{"compound": "surface reaction CHNH_ads → HCN_ads + H_ads on tetragonal MoSi₂(110) terminated by both Mo and Si atoms", "method": "optB88-vdW//rev-vdW-DF2", "remark": "not checked against measurements", "energy of reaction with all species adsorbed separately [eV]": 0.30}